First-principles data

formula & symmetry & functional & result \\
\hline
Li$_2$Ca$_2$P$_6$O$_{18}$·8H$_2$O & #2 & DFT-r2SCAN & bulk/shear modulus ratio 1.95; longitudinal wave velocity 5.38 km s⁻¹; transverse speed of sound 2.97 km s⁻¹; average sound velocity 3.31 km s⁻¹; θ$_{Debye}$ 456 K; κ$_{ph}$,min 1.3 W/m·K \\
BaSr2RhO6 & P21/c & DFT-r2SCAN & band-gap shift per unit pressure 2.5 meV/GPa; theoretical slope of E$_g$ versus the natural logarithm of volume -0.24 eV; theoretical rate of change of the minimum vertical gap with the natural logarithm of volume -0.49 eV; fractional change in magnetic moment per fractional change in volume 0.11; modulus of hydrostatic compression 94.4 GPa \\
K$_3$NbO$_3$S & #11 & DFT-r2SCAN & K 3p electron count per atom (filled states) 6.0; occupied K 3p band centre relative to the VBM -12.30 eV; Nb 4d electron count per atom (filled states) 3.0; occupied Nb 4d band centre relative to the VBM -2.79 eV; O 2p electron count per atom (filled states) 4.9; occupied O 2p band centre relative to the VBM -1.90 eV \\
BaYCrO4 & Pnma & r2SCAN+U shifted to the HSE06 gap & refractive index n$_a$ at 589 nm 2.10; n (E ∥ b, λ = 589 nm) 2.08; refractive index for 589 nm light polarised parallel to the c-axis 2.11 \\